Q: What does r2SCAN give for Mg$_{4}$Sb$_{5}$As$_{3}$ (P1, triclinic)?
A: The static dielectric constant is 10.4.

Task: estimate the MACE-MPA-0 (machine-learned potential) result for gamma-CuTi-type AgTi (+2.4% uniaxial strain along [110], other dimensions held) (remark: without LO-TO splitting).
Answer: highest zone-center phonon 273 cm⁻¹

Q: What does PBEsol give for PtBa$_{2}$O$_{4}$ (Pbam, orthorhombic)?
A: The lowest optical phonon at the zone centre (negative if imaginary) is 50.02 cm⁻¹.

Task: estimate the TASK result for CsAgCdSe2 (Cmme).
Answer: electron effective mass 0.37 electron masses

Q: What does HSEsol give for PtIr (Pmma, orthorhombic) (on the lattice of CoPt)?
A: The density of states within about 0.2 eV of the Fermi level is 0.964 states/eV per atom.

Q: What does LAK give for AgLiB$_{2}$S$_{4}$ (I$\bar{4}$, tetragonal)?
A: The electron effective mass is 0.47 electron masses.

Q: What does PBEsol give for VBa$_{2}$S$_{2}$Se$_{2}$ (I4/mmm, tetragonal)?
A: The volume is 24.7 Å³ per atom.

Task: estimate the r2SCAN result for Ga2Al3P5 (R3m) (at 2 GPa).
Answer: lowest optical phonon at the zone centre (negative if imaginary) 68.10 cm⁻¹, mean electronic relative permittivity 8.051, long-wavelength refractive index (mean over directions) 2.837 and birefringence (extraordinary less ordinary index) -0.017